{"compound": "first transition state in the aqueous cleavage of the Si-O bond of Si(OH)3-OC(O)CH3 (a cluster model of deposited SiO2) by HF", "system": "3 further explicit waters, etchant at 1 mol/L, associative path; at this point: Si-F forms and 2 H transfers", "method": "ωB97M-V/SMD//B3LYP-D4", "bond order (Wiberg) of the Si–O linkage to the departing fragment": 0.56, "intrinsic atomic orbital partial charge on the central silicon atom [e]": 1.92, "IAO atomic charge on the departing O atom [e]": -0.68, "Si-F Wiberg bond order (forming bond)": 0.18}